[r²SCAN] SnGeSi2O8 (space group Pm), +2.4% uniaxial strain along [001], other dimensions held: conduction-band effective mass = 0.34 mₑ
[MACE-MPA-0 (machine-learned potential)] Ni3Fe (space group C2/m, no. 12), +0.5% (001) biaxial strain: E_strained − E_unstrained = 0.489 meV/atom, mean in-plane normal stress in the tension-positive convention = 1.385 GPa